orthorhombic TaNbGe [Fmmm, orthorhombic], +1% uniaxial strain along [001] / r2SCAN / lowest optical phonon frequency at Γ (imaginary shown as negative) 77.79 cm⁻¹